Q: What does r2SCAN on r2SCAN+rVV10 geometries give for reacted AlEt3 (split into Al (on N) and 3 × C2H5 (on Si)) on clean β-Si₃N₄(0001) slab (surface coverage 0.67 nm⁻²) (remark: the surface is metastable, as it has a lower form; other products may be lower)?
A: The ΔE_vac relative to the adsorbate-free surface is -0.60 eV.

Task: estimate the DFT-r2SCAN result for a Zn atom (bonded to 4 O; 3.65 Å from the defect) (the higher in coupling of 2 such) at interstitial H (charge +1; as a hydroxyl; nearest metals Ga at 2.4 Å, Zn at 2.4 Å, Ga at 3.0 Å, Zn at 3.1 Å and Zn at 3.5 Å) in amorphous ternary oxide containing gallium and zinc in a mole ratio of 1 to 1 (remark: such values missed their lab check; a learned potential made the glass).
Answer: ⁶⁷Zn quadrupolar coupling constant C_Q 16.0 MHz and asymmetry η_Q of the quadrupole coupling tensor 0.22

Task: estimate the r2SCAN+rVV10//rev-vdW-DF2 result for SiH2I2 adsorbed on Co/Si-terminated CoSi(100) precovered with 3.2 Me-amd per nm² (1.56 nm² cell, Me-amd: N,N'-dimethylacetamidinate) (remark: the same calculation in rev-vdW-DF2 missed its lab check on clean surfaces; it may split as it lands; an adsorbate has partly split; an adsorbed state may be short-lived; the layer has a lower arrangement that the search missed; the slab's lower magnetic state isn't used; the clean surface's cell may differ in width; it binds differently on the clean surface).
Answer: change in adsorbate binding energy from the clean surface (positive = weakened, negative = strengthened) 2.11 eV

Q: What does DFT-r2SCAN give for an O atom (bonded to 4 In; 3.24 Å from the defect) at an O vacancy holding one H (charge +1; as H on metal; the missing O was bonded to 4 In; nearest metals In at 2.2 Å, In at 2.4 Å, In at 2.6 Å, In at 2.7 Å and Ga at 2.9 Å) in amorphous ternary oxide containing indium and gallium in a mole ratio of 3 to 1 (remark: such values missed their lab check; a learned potential made the glass)?
A: The ¹⁷O quadrupolar coupling constant C_Q is 1.25 MHz and the asymmetry η_Q of the quadrupole coupling tensor is 0.46.

Task: estimate the r2SCAN on r2SCAN+rVV10 geometries result for a C atom (bonded to 2 H, O and C) of intact adsorbed EtOH on aminated m-HfO₂(001) surface with bridging NH₂ and bridging OH coverages of 3.8 and 3.8 nm⁻², respectively (surface coverage 0.95 nm⁻²) (remark: the surface is metastable, as it has a lower form).
Answer: atoms-in-molecules (AIM) charge on C in the ground state 0.48 e, final-state Bader charge of C, including the core-hole charge -0.62 e and gain in QTAIM electron population of the adsorbate due to the core hole (exaggerates the charge transfer) 0.12

Task: estimate the rev-vdW-DF2//r2SCAN+rVV10 result for the etch step CH2F2(g) → CH2F (on 1 Sb) + F (on 1 Ga) (CH2F2 breaking its C-F bond) on uncovered GaSb (110) crystal face (cell area 1.58 nm²) (remark: not checked against measurements).
Answer: adsorption energy of the pre-reaction complex (negative if exothermic) -0.25 eV and product energy minus the sum of the isolated reactant energies -0.71 eV

Q: What does r2SCAN + Landauer transport give for the Mn impurity in a Σ3 [11̄0](112) symmetric tilt boundary of FCC Rh (solute in place of Rh, solute density per area 1.41 nm⁻²) (remark: this method missed its lab check on pure metals' clean boundaries; the solute hardly binds there; the solute's site lies off the boundary plane; what a magnetic solute adds depends strongly on the functional; may not be converged)?
A: The specific resistance of the spin-up channel is 0.812 fΩ m² and the specific resistance, ↓ spin channel only is 0.879 fΩ m².

Q: What does transition-state theory on r2SCAN+rVV10 with PBEsol's prefactor give for an individual Fe adatom at the Hf(0001) B-step with triangular microfacets (remark: this method missed its lab check on barriers; the adatom is metastable, as it's lower once it enters or rearranges the surface; functionals disagree on its spin; the slab's magnetism may be an artefact)?
A: The ledge-diffusion hop rate per path along the step bottom at 25 °C is 6.3e+08 s⁻¹, the ledge-diffusion hop rate per path along the step bottom at 100 °C is 3.5e+09 s⁻¹, the ledge-diffusion hop rate per path along the step bottom at 250 °C is 2.5e+10 s⁻¹ and the ledge-diffusion hop rate per path along the step bottom at 400 °C is 7.4e+10 s⁻¹.

Q: What does r2SCAN with a full core hole give for an O atom (neighbours Ga at 1.86 Å (which has 4 O), Ga at 1.88 Å (4 O), Zn at 1.90 Å (4 O)) in non-crystalline In–Ga–Zn oxide with [In]:[Ga]:[Zn] = 1:3:6 (quenched structure 5, no defects, broadening of 1 eV, energy axis shifted so the ZnO peak matches experiment) (remark: such values missed their lab check; a learned potential made the glass)?
A: The O K-edge absorption onset at a cross section of 0.25 Mb is 532.81 eV, the center of gravity of the O K-edge absorption from 528 to 548 eV is 538.67 eV, the position of the 1st of 2 absorption peaks at the O K edge is 535.1 eV and the energy position of oxygen K-edge XANES peak 2 of 2 is 546.7 eV.

Q: What does RPBE give for a near-interface Al-O bond (regular, non-defective) in SiO₂ on polar-face Al₀.₂₅Ga₀.₇₅N (0.1 Å into the amorphous SiO2 from interface 1, the metal face, (0001), of Al0.25Ga0.75N against SiO2, total charge 0, reaction: Al-O + H2 → Al-H + H-O) (remark: one path at one site in one model; the reactants have a lower arrangement; not checked against measurements)?
A: The ΔE_IS vs. neutral site + H₂(g) is 0.66 eV.

Q: What does rev-vdW-DF2 give for CHNH₂* dissociation to CHNH* + H* on the RuAl(110) surface exposing both Al and Ru (remark: not checked against measurements)?
A: The energy of reaction with all species adsorbed separately is -0.70 eV.

Task: estimate the DFT-HSE06 result for the (Hf_Y + Va_Y) complex in C-type yttria (charge -1, spin 1/2, on the Y site with 6 O at a mean 2.28 Å and the Y site with 6 O at a mean 2.28 Å, about C1 symmetry, nucleus: Y with 6 O at 2.21 to 2.37 Å, 2.28 Å from the atom with the most spin) (remark: this charge is never the stable one; the isotropic part lacks core polarization).
Answer: smallest-magnitude principal value of the ⁸⁹Y hyperfine tensor 7.29 MHz, ⁸⁹Y principal hyperfine coupling constant (intermediate in magnitude) 7.63 MHz and largest-magnitude principal component of A(⁸⁹Y) 7.92 MHz